DFT results

[HSE06+D3] C7H6FN3O4S2 (No. 1), +2.4% biaxial strain in the (001) plane (remark: doubtful): hole conductivity effective mass (directional harmonic mean) = 7.511 mₑ